Calculated properties

## a Si dangling bond (backed by two C and one O) near the interface of SiO2 on 3C-SiC(001), 0.8 Å into the 3C-SiC from interface 1, total charge +1, reaction: Si-H + H in a bond of the channel → bare Si + H2
DFT-r2SCAN results
remark: one path at one site in one model; the bonds that change differ from those named; the same calculation in HSE06 missed its lab check
energy of the initial state relative to the neutral dangling bond alone, H2 in the gas and a hole at the valence edge of 3C-SiC: -1.32 eV
energy of the final state relative to the neutral dangling bond alone, H2 in the gas and a hole at the valence edge of 3C-SiC: -1.27 eV